Simulation summary

compound & space group & system & functional & remark & result \\
\hline
Sn3SiGe & R3m & - & r2SCAN+D3(BJ)-ATM & - & atomic volume 29.1 A^3/atom \\
Sr2ScRuO6 & Fm-3m & on the lattice of Ba2ScRuO6 & PBEsol+DMFT & - & largest screened d-shell local moment in the paramagnetic phase 2.351 μB; maximum equal-time d-shell moment 2.667 μB \\
AgErS2 & R-3m & lattice parameters set to KErS2 values & r²SCAN & doubtful: the cell isn't fully relaxed & N(E) within ~0.2 eV of EF 1.146 states/eV per atom; average Fermi velocity 0.563 10⁵ m/s; spin polarization around the Fermi energy -98.57 %; highest spin moment of any atom 2.772 μB \\
In4BP3Sb2 & Cm & - & PET-MAD-S 1.6+D3(BJ) (machine-learned potential) & - & bulk elastic modulus 65 GPa \\
Zr2PtAl3 & Cmmm & - & HSE06 & - & N(E) within ~0.2 eV of EF 0.417 states/eV per atom; VRH shear modulus G 74.19 GPa; Hill-averaged Young's modulus 187.2 GPa; Poisson's ratio (Hill) 0.262; longitudinal sound speed in the polycrystalline material 5.634 km s⁻¹; transverse wave speed cT in a polycrystalline solid 3.200 km s⁻¹ \\
Ba2SrLa3Ca6 & I4mm & -1.5% biaxial strain in the (110) plane & CHGNet 0.3.0 (machine-learned potential) & without LO-TO splitting & highest optical phonon frequency at Γ 121 cm^-1 \\
HfTi2 & P6/mmm & - & r2SCAN+SOC & - & atomic volume 18.8 A^3/atom \\
Ag2GaAl2 & P2/m & - & mBEEF & - & atomic volume 18.1 A^3/atom \\